r2SCAN+rVV10 predicts that Cs2MnGeF6 (Amm2) has a heat of formation of -2.8 eV atom⁻¹.
r²SCAN gives RbAs2F7 (C2/c) a heat of formation of -2.4 eV atom⁻¹.
r²SCAN predicts that Li9Al4As7 (F-43m) has a heat of formation of -0.6 eV atom⁻¹.
r2SCAN+rVV10 gives Rh2O3 (R-3c) a heat of formation of -0.9 eV atom⁻¹. Measurements on Rh2O3 (phase not stated) find a formation enthalpy of -383 kJ/mol (298 K).